Crystal  Space group  Case  Theory  B0 [GPa]
MnCo2Si  Fm-3m  in the unit cell of MnRh2Si  r²SCAN  70
CoCu3Pt4  P4/mmm  -  EAM (force field)  203